Simulation summary

[PBEsol] FeSi-type RuSi in P213, Cr substituting for Ru, 1 in 16: theoretical gap between filled and empty levels = 0.000 eV
[HSE06] HfMoSb4 in Cm, neutral Sb vacancy (next to 1 Hf, 2 Mo and 3 Sb), 48-atom cell: theoretical gap between filled and empty levels = 0.000 eV
[r2SCAN+D3(BJ)] Sn5Ge5Si6 in P3m1, Sb substituting for Ge (site 5 of 5), 1 in 15: theoretical gap between filled and empty levels = 0.000 eV
[DD-PBE0] orthorhombic VMgO3 in Cmcm: theoretical gap between filled and empty levels = 5.061 eV, largest spin moment on one atom = 0.794 μB
[HSE06+D3(BJ)] ScBiSe3 in R3m, Ti substituting for Sc, 14.3% Ti: theoretical gap between filled and empty levels = 1.643 eV, net spin moment of the cell = 1 μB, largest spin moment on one atom = 0.897 μB
[LAK] tetragonal PtS in P42/m, Bi_{Pt} center (site 1 of 3), 12.5% Bi-doped: theoretical gap between filled and empty levels = 0.000 eV
[r2SCANh] trigonal Al3InB2P6 in P3m1, V_{P}^{×} center (site 6 of 6), 36-atom supercell: theoretical gap between filled and empty levels = 0.771 eV, net spin moment of the cell = 1 μB, largest spin moment on one atom = 0.170 μB
[LDA] chalcopyrite ZnGeAs2: theoretical gap between filled and empty levels = 0.042 eV
[N12-SX] hexagonal CuCNS in P63mc, vanadium-for-Cu substitution, 1 in every 8 substituted: theoretical gap between filled and empty levels = 0.429 eV, net spin moment of the cell = 4 μB, largest spin moment on one atom = 2.713 μB
[HSE06] monoclinic FePSe in P21/c, V_{Fe}^{×} center, 48-atom supercell (remark: doubtful: the cells may differ in a second way, such as a distortion that only some of them made, so their differences needn't come from the stated change): theoretical gap between filled and empty levels = 0.789 eV
[HSEsol] wurtzite GaAs in P63mc, Te substituting for Ga, 1 in 18: theoretical gap between filled and empty levels = 0.385 eV, net spin moment of the cell = 1 μB, largest spin moment on one atom = 0.217 μB
[BEEF-vdW] orthorhombic SnAlAgSe4 in Imma, Sb_{Se} center (next to 1 Ag, 2 Al and 1 Sn), 1 in every 16 substituted: theoretical gap between filled and empty levels = 0.000 eV
[r2SCAN] hexagonal Bi2Ca3Sb in P63/mcm, Ti_{Ca} center, 5.56% Ti-doped: theoretical gap between filled and empty levels = 0.000 eV
[r2SCAN+D3(BJ)] triclinic Ti2Zr2Hf4AsS15 in P1: theoretical gap between filled and empty levels = 0.000 eV
[AM05] triclinic ordered Sn0.0625Ge0.0625Si0.875 in P1, V_{Si}^{×} center (site 11 of 14), 48-atom supercell: theoretical gap between filled and empty levels = 0.000 eV
[DD-r2SCANH+SOC] SeO2 in Pmc21, Pb substituting for Se (site 2 of 2), 6.25% Pb: theoretical gap between filled and empty levels = 2.815 eV
[r2SCAN] tetragonal Bi4Mg2SrBa in I4mm, As_{Bi} center (site 2 of 3), 1 in every 20 substituted: theoretical gap between filled and empty levels = 0.000 eV
[DSH] α-B, S_{B} center (7-fold site), 8.33% S-doped: theoretical gap between filled and empty levels = 0.475 eV, net spin moment of the cell = 1 μB, largest spin moment on one atom = 0.305 μB
[DD-PBE0] InAlN2 in Pm, Si substituting for N (site 3 of 8), 1 in 16: theoretical gap between filled and empty levels = 0.543 eV, net spin moment of the cell = 1 μB, largest spin moment on one atom = 0.218 μB
[DD-r2SCANH] KCdBiCl6 in P312, neutral Cl interstitial, 27-atom cell: theoretical gap between filled and empty levels = 4.337 eV, net spin moment of the cell = 1 μB, largest spin moment on one atom = 0.459 μB
[PBEsol] trigonal CoSrAsO6 in P312: theoretical gap between filled and empty levels = 0.000 eV
[MS0] tiemannite (HgSe), Si_{Hg} center, 1 in every 16 substituted: theoretical gap between filled and empty levels = 0.000 eV
[HSE06] rhombohedral YLaO2 in R-3m, Hf_{Y} center, 1 in every 7 substituted: theoretical gap between filled and empty levels = 0.000 eV
[HSE06] NaNbO3 in Pmc21, neutral O vacancy (site 1 of 4), 40-atom cell: theoretical gap between filled and empty levels = 0.000 eV, largest spin moment on one atom = 0.000 μB
[PBEsol] zinc-blende ZnS in F-43m, Co_{Zn} center, 12.5% Co-doped: theoretical gap between filled and empty levels = 0.492 eV
[r2SCAN] monoclinic ordered GaP0.875As0.125 in Cm, V_{P}^{×} center (site 7 of 7), 32-atom supercell: theoretical gap between filled and empty levels = 0.000 eV
[HISS] Ba2MnO3 in C2/c, Rb substituting for Ba (site 2 of 2), 1 in 8 (remark: not the ground state): theoretical gap between filled and empty levels = 2.569 eV, net spin moment of the cell = 19 μB, largest spin moment on one atom = 4.178 μB
[r2SCAN+D3(BJ)-ATM] hexagonal MoMgN2 in P63/mmc, Ca_{Mo} center, 1 in every 8 substituted (remark: doubtful: the moment doesn't fit the electron count, so bands are partly filled on this k-mesh): theoretical gap between filled and empty levels = 0.000 eV
[HSE06] C-type Sc2O3, Ca_{Sc} center (site 1 of 2), 1 in every 16 substituted: theoretical gap between filled and empty levels = 0.000 eV
[r2SCAN] SrCaPb in Pnma, In substituting for Pb, 1 in 8: theoretical gap between filled and empty levels = 0.000 eV
[DD-r2SCANH] orthorhombic Mg2PN3 in Cmc21, Cd_{P} center, 25% Cd-doped (remark: doubtful: the k-mesh, or the interpolation on it, may be too coarse): theoretical gap between filled and empty levels = 0.224 eV
[CAM-B3LYP] rhombohedral Zn4Cd3S3Te4 in R3m, Bi_{S} center (site 2 of 3), 1 in every 9 substituted: theoretical gap between filled and empty levels = 0.000 eV